Simulation summary

monoclinic InGaZnO4 (IGZO) in P2/m, monoclinic, W_In–H_i center, an ordered alloy | r2SCAN | (+3/+2) defect level above the top of the valence band 1.56 eV
CdBeS2 in Pna21, F on S's site, site 4a at 0.05 0.6 0.66 | HSE06 (remark: further charges may be stable) | (+1/−1) defect level above the top of the valence band 2.40 eV | (+1/−1) defect level below the bottom of the conduction band 1.19 eV
tetragonal O5Sc2Sr3Te in P4/mmm, tetragonal, (102) facet, top layer a half layer of Sr, then O | r2SCAN | γ_surf 0.84 J/m2
triclinic C18H12Lu2O14 in P-1, triclinic, N_O defect, site 2i at 0.03 0.54 0.62 | r²SCAN+rVV10 with HSE06 band edges | number of unpaired electrons in the 0 charge state 1 | number of unpaired electrons in the -1 charge state 0.00